Calculated properties

A chromium-for-boron substitution (Cr_B) in zinc-blende BN (charge +1, spin 1, about Td symmetry, nucleus: B with 4 N at 1.56 to 1.57 Å, 3.62 Å from the atom with the most spin, mean of 6 alike) was studied in HSE06 (remark: in a test radical the isotropic part was over 25% off the all-electron value), where its isotropic ¹¹B hyperfine coupling a equals 0.18 MHz and its axial ¹¹B hyperfine coupling b (A∥ = a + 2b) equals 0.58 MHz.